When BaLaYMnO6 [Cmcm] is calculated with r2SCAN+U, the maximum local magnetic moment is 2.53 μ_B, the saturation magnetic polarisation J_s is 0.00 T and the energy gain of the FM state over the most stable alternative spin configuration is -62.6 meV per magnetic atom.

When Mn3RuGaSb5 [P3m1] is calculated with r2SCAN+rVV10 (remark: the magnetic order is undecided), the maximum local magnetic moment is 3.93 μ_B, the saturation magnetic polarisation J_s is 0.59 T, the spin polarization ratio at the Fermi energy (absolute value) is 13 % and the energy gain of the FM state over the most stable alternative spin configuration is 1 meV per magnetic atom.

We ran r²SCAN on Mn2CuGa [I4/mmm] and found that its maximum local magnetic moment is 3.72 μ_B, its saturation magnetic polarisation J_s is 0.00 T, its spin polarization ratio at the Fermi energy (absolute value) is 0.00 % and its energy gain of the FM state over the most stable alternative spin configuration is -7 meV per magnetic atom.

When MnFeH2 [P4/mmm] is calculated with PBEsol (remark: the magnetic order is undecided), the maximum local magnetic moment is 0.81 μ_B, the saturation magnetic polarisation J_s is 0.00 T and the spin polarization ratio at the Fermi energy (absolute value) is 0.00 %.

We ran r2SCAN+U+rVV10 on Mn2WO7 [P3c1] and found that its maximum local magnetic moment is 2.54 μ_B, its saturation magnetic polarisation J_s is 0.00 T and its energy gain of the FM state over the most stable alternative spin configuration is -7 meV per magnetic atom.

When Fe23O33 [C2/m] is calculated with r2SCAN+U, the maximum local magnetic moment is 3.96 μ_B, the saturation magnetic polarisation J_s is 0.00 T and the energy gain of the FM state over the most stable alternative spin configuration is -230 meV per magnetic atom.

We ran r2SCAN+U+rVV10 on V2MoO7 [P-1] and found that its maximum local magnetic moment is 0.80 μ_B, its saturation magnetic polarisation J_s is 0.00 T and its energy gain of the FM state over the most stable alternative spin configuration is -3 meV per magnetic atom.

When CuPt2ScO6 [P-1] is calculated with r²SCAN, the maximum local magnetic moment is 0.56 μ_B, the saturation magnetic polarisation J_s is 0.01 T, the spin polarization ratio at the Fermi energy (absolute value) is 2 % and the energy gain of the FM state over the most stable alternative spin configuration is -8 meV per magnetic atom.

When NaBaV2O5 [P4/mmm] is calculated with r²SCAN, the maximum local magnetic moment is 1.11 μ_B, the saturation magnetic polarisation J_s is 0.00 T, the spin polarization ratio at the Fermi energy (absolute value) is 0.00 % and the energy gain of the FM state over the most stable alternative spin configuration is -38 meV per magnetic atom.

We ran r²SCAN on Ba3Fe2Sc2P2O5 [I4/mmm] and found that its maximum local magnetic moment is 2.81 μ_B, its saturation magnetic polarisation J_s is 0.00 T and its energy gain of the FM state over the most stable alternative spin configuration is -413 meV per magnetic atom.

We ran r2SCAN+rVV10 on rock-salt chromium monoarsenide and found that its maximum local magnetic moment is 3.03 μ_B, its saturation magnetic polarisation J_s is 1.05 T, its spin polarization ratio at the Fermi energy (absolute value) is 77 % and its energy gain of the FM state over the most stable alternative spin configuration is 13.3 meV per magnetic atom. When CrAs (phase not stated) is measured, the ordered moment is 1.7 μB (for Cr, helimagnetic, ambient pressure, neutron diffraction). When CrAs (zincblende, F-43m) is measured, the saturation magnetisation is 0.704 T.

We ran r²SCAN on CoPdGe [Pnma] and found that its maximum local magnetic moment is 0.92 μ_B, its saturation magnetic polarisation J_s is 0.24 T, its spin polarization ratio at the Fermi energy (absolute value) is 52 % and its energy gain of the FM state over the most stable alternative spin configuration is 13 meV per magnetic atom.